Simulation summary

We ran LC-ωPBE on an O₂Si≡Si• centre near the SiO₂/Si(001) interface, model 2 (0.9 Å into the amorphous SiO2 from interface 1, total charge 0, reaction: Si• + HF → Si-F + H) (remark: one path at one site in one model; the released atom ends up bonded, not free; an end point may not be fully relaxed; the path dips below its start; not checked against measurements) and found that its E_IS − E(DB⁰) − E(HF, gas) is -0.14 eV.

When a Ga dangling bond with two As and one O back-bond near the Al₂O₃/Ga-terminated GaAs(001) interface (0.8 Å into the GaAs from interface 1, the upper cation-terminated (001) face of GaAs against Al2O3, total charge 0, reaction: Ga• + HF → Ga-F + H) is calculated with RPBE (remark: one path at one site in one model; the released atom ends up bonded, not free; the start is hardly a minimum; not checked against measurements), the E_IS − E(DB⁰) − E(HF, gas) is 0.67 eV.

When a Ga dangling bond (backed by three N) near the interface of SiO2 on the polar faces of Al0.25Ga0.75N (0.6 Å into the Al0.25Ga0.75N from interface 1, the metal face, (0001), of Al0.25Ga0.75N against SiO2, total charge 0, reaction: among the atoms of Ga• + HF, a step that breaks O-H and forms O-H) is calculated with RPBE (remark: one path at one site in one model; the reactants have a lower arrangement; not checked against measurements), the E_IS − E(DB⁰) − E(HF, gas) is -0.20 eV.

We ran HISS on a Si dangling bond back-bonded to three O atoms near the interface of SiO₂ on Si₀.₇₅Ge₀.₂₅(110) strained to Si (4.3 Å into the amorphous SiO2 from interface 2, total charge 0, reaction: Si• + HF → Si-F + H) (remark: one path at one site in one model; not checked against measurements) and found that its E_IS − E(DB⁰) − E(HF, gas) is 0.04 eV, its transition-state energy relative to the isolated neutral dangling bond and gas-phase HF is 0.92 eV, its final-state energy relative to the isolated neutral dangling bond and gas-phase HF is -1.02 eV and its E(separated products) − E(separated reactants) is -1.12 eV.

We ran LC-ωPBE on a Si dangling bond (backed by three Si, a centre of the Pb family) near the interface of Si2N2O on Si(001) (0.8 Å into the Si from interface 1, total charge 0, reaction: Si• + HF → Si-F + H) (remark: one path at one site in one model; the released atom ends up bonded, not free; an end point may not be fully relaxed; the path dips below its start; not checked against measurements) and found that its E_IS − E(DB⁰) − E(HF, gas) is 0.41 eV.

We ran RPBE on a •C≡C3 dangling-bond defect centered on a top-layer Si site near the SiO₂/4H-SiC{0001} interface (model 4) (0.9 Å into the 4H-SiC from interface 1, the Si face, (0001), of 4H-SiC against SiO2, total charge 0, reaction: C• + HF → C-F + H) (remark: one path at one site in one model; not checked against measurements) and found that its E_IS − E(DB⁰) − E(HF, gas) is 0.33 eV, its transition-state energy relative to the isolated neutral dangling bond and gas-phase HF is 2.80 eV, its final-state energy relative to the isolated neutral dangling bond and gas-phase HF is 2.13 eV and its E(separated products) − E(separated reactants) is 1.82 eV.

When a N3≡Ga• dangling bond near the Al₂O₃/Al₀.₂₅Ga₀.₇₅N(0001) interface (0.9 Å into the Al0.25Ga0.75N from interface 1, the Ga face, (0001), of Al0.25Ga0.75N against Al2O3, total charge 0, reaction: Ga• + HF → Ga-F + H) is calculated with LC-ωPBE (remark: one path at one site in one model; the released atom ends up bonded, not free; the reactants have a lower arrangement; not checked against measurements), the E_IS − E(DB⁰) − E(HF, gas) is 0.47 eV.

When a Ge dangling bond (backed by two Ge and one O) near the interface of Al2O3 on Ge(001) (0.3 Å into the Ge from interface 2, the lower (001) face of Ge against Al2O3, total charge 0, reaction: Ge• + HF → Ge-F + H) is calculated with DFT-HSE06 (remark: one path at one site in one model; the released atom ends up bonded, not free; the start is hardly a minimum; not checked against measurements), the E_IS − E(DB⁰) − E(HF, gas) is 0.21 eV.

When a Si dangling bond back-bonded to three O atoms near the interface of SiO₂ on Si₀.₅Ge₀.₅(001) strained to Si (3.6 Å into the amorphous SiO2 from interface 2, total charge 0, reaction: Si• + HF → Si-F + H) is calculated with LC-ωPBE (remark: one path at one site in one model; the released atom ends up bonded, not free; not checked against measurements), the E_IS − E(DB⁰) − E(HF, gas) is -0.29 eV, the transition-state energy relative to the isolated neutral dangling bond and gas-phase HF is 0.80 eV and the E(separated products) − E(separated reactants) is -1.07 eV.

When Si dangling bond back-bonded to one Ge, one O and one Si near the interface of HfO₂/SiO₂ on Si₀.₇₅Ge₀.₂₅(001) pseudomorphically strained to Si (0.6 Å into the Si0.75Ge0.25 from interface 1, the upper (001) face of Si0.75Ge0.25 against SiO2, total charge 0, reaction: Si• + HF → Si-F + H) is calculated with HISS (remark: one path at one site in one model; the released atom ends up bonded, not free; an end point may not be fully relaxed; the reactants have a lower arrangement; not checked against measurements), the E_IS − E(DB⁰) − E(HF, gas) is -0.05 eV.

When a silicon dangling bond back-bonded to three silicon atoms near the interface of HfSiO₄ with Si(001) (0.6 Å into the Si from interface 1, the upper (001) face of Si against HfSiO4, total charge 0, reaction: Si• + HF → Si-F + H) is calculated with HISS (remark: one path at one site in one model; the released atom ends up bonded, not free; not checked against measurements), the E_IS − E(DB⁰) − E(HF, gas) is -0.35 eV, the final-state energy relative to the isolated neutral dangling bond and gas-phase HF is 0.41 eV and the E(separated products) − E(separated reactants) is 0.36 eV.

When a Si dangling bond (backed by two Si and one O) near the interface of Al2O3 on Si(001) (0.6 Å into the Si from interface 1, the upper (001) face of Si against Al2O3, total charge 0, reaction: Si• + HF → Si-F + H) is calculated with r2SCAN+rVV10 (remark: one path at one site in one model; the released atom ends up bonded, not free; not checked against measurements), the E_IS − E(DB⁰) − E(HF, gas) is -0.79 eV, the final-state energy relative to the isolated neutral dangling bond and gas-phase HF is -1.02 eV and the E(separated products) − E(separated reactants) is 0.02 eV.

We ran DFT-HSE06 on a near-interfacial In DB backed by one O and two As in the HfO₂/InAs(001) heterostructure (In-terminated substrate) (0.3 Å into the InAs from interface 1, the upper cation-terminated (001) face of InAs against HfO2, total charge 0, reaction: In• + HF → In-F + H) (remark: one path at one site in one model; the start was held apart, and is no minimum; the released atom ends up bonded, not free; the path dips below its start; not checked against measurements) and found that its E_IS − E(DB⁰) − E(HF, gas) is 0.09 eV.

We ran DFT-r2SCAN on a threefold-coordinated Si atom with one dangling bond and three N neighbours, near the interface between Si₃N₄ and the polar faces of GaN (1.0 Å into the amorphous Si3N4 from interface 2, the N face, (000-1), of GaN against Si3N4, total charge 0, reaction: Si• + HF → Si-F + H) (remark: one path at one site in one model; the released atom ends up bonded, not free; not checked against measurements) and found that its E_IS − E(DB⁰) − E(HF, gas) is -0.32 eV, its transition-state energy relative to the isolated neutral dangling bond and gas-phase HF is -0.04 eV and its E(separated products) − E(separated reactants) is -0.77 eV.

When an unsaturated As bond with As, Ga and In back-bonds, one each, near the interface of Al₂O₃ on As-terminated In₀.₅Ga₀.₅As(001) (1.4 Å into the In0.5Ga0.5As from interface 2, the lower As-terminated (001) face of In0.5Ga0.5As against Al2O3, total charge 0, reaction: among the atoms of As• + HF, a step that breaks As-H and forms As-H) is calculated with HISS (remark: one path at one site in one model; the dangling bond's spin starts on another atom; not checked against measurements), the E_IS − E(DB⁰) − E(HF, gas) is -1.54 eV and the E(separated products) − E(separated reactants) is 1.98 eV.

We ran HISS on a germanium dangling bond back-bonded to three germanium atoms near the interface of GeO₂ with Ge(001) (0.9 Å into the Ge from interface 1, total charge 0, reaction: Ge• + HF → Ge-F + H) (remark: one path at one site in one model; not checked against measurements) and found that its E_IS − E(DB⁰) − E(HF, gas) is -0.12 eV, its final-state energy relative to the isolated neutral dangling bond and gas-phase HF is 1.60 eV and its E(separated products) − E(separated reactants) is 1.52 eV.

We ran DFT-r2SCAN on a Si DB backed by three C atoms near the 4H-SiC(0001)/Al₂O₃ interface (0.8 Å into the 4H-SiC from interface 1, the Si face, (0001), of 4H-SiC against Al2O3, total charge 0, reaction: Si• + HF → Si-F + H) (remark: one path at one site in one model; not checked against measurements) and found that its E_IS − E(DB⁰) − E(HF, gas) is -0.45 eV, its final-state energy relative to the isolated neutral dangling bond and gas-phase HF is -0.33 eV and its E(separated products) − E(separated reactants) is -0.73 eV.

When a threefold-coordinated Si atom with one dangling bond and three N neighbours, near the interface between Si₃N₄ and the polar faces of Al₀.₂₅Ga₀.₇₅N (1.0 Å into the amorphous Si3N4 from interface 2, the N face, (000-1), of Al0.25Ga0.75N against Si3N4, total charge 0, reaction: Si• + HF → Si-F + H) is calculated with r2SCAN+rVV10 (remark: one path at one site in one model; the released atom ends up bonded, not free; the start was held apart, and is no minimum; not checked against measurements), the E_IS − E(DB⁰) − E(HF, gas) is -0.74 eV.

When Si dangling bond back-bonded to one Ge, one O and one Si near the interface of HfO₂/SiO₂ on Si₀.₅Ge₀.₅(001) pseudomorphically strained to Si (0.7 Å into the Si0.5Ge0.5 from interface 1, the upper (001) face of Si0.5Ge0.5 against SiO2, total charge 0, reaction: Si• + HF → Si-F + H) is calculated with r2SCAN+rVV10 (remark: one path at one site in one model; the released atom ends up bonded, not free; not checked against measurements), the E_IS − E(DB⁰) − E(HF, gas) is -0.37 eV, the transition-state energy relative to the isolated neutral dangling bond and gas-phase HF is 0.62 eV, the final-state energy relative to the isolated neutral dangling bond and gas-phase HF is -1.09 eV and the E(separated products) − E(separated reactants) is -0.23 eV.